Computed values

DFT-PBEsol predicts that cubic Ru [Fm-3m] has a DOS within ~0.4 eV of E$_{F}$ of 1.077 states/eV per atom.
DFT-PBE predicts that tetragonal ordered KAl$_{0.5}$In$_{0.5}$Te$_{2}$ [I-42m] has an average electron effective mass of 0.31 m_0.